Ba2AgSbO6 (I4/m) by DFT (PBEsol) → shear modulus (Hill average) 38.57 GPa, Young's modulus (Hill average) 103.7 GPa, elastic constant C11 206.6 GPa, elastic constant C12 88.48 GPa, elastic constant C13 81.98 GPa, elastic constant C33 120.8 GPa
MgLa2Y (C2/m), (100) surface, 13.1 Å film by DFT (PBEsol) → work function 3.17 eV
LaCu3Ga4 (P4/mmm), neutral Ga-on-Cu antisite (8-fold site), 32-atom cell by r2SCAN meta-GGA → mean outward shift of the defect site's first shell of neighbours 0.095 Å, largest shift of a host atom 0.095 Å
Ni6Ge2Si (P-62m) by MACE-MPA-0 (machine-learned potential) → volume 11.6 Å³/atom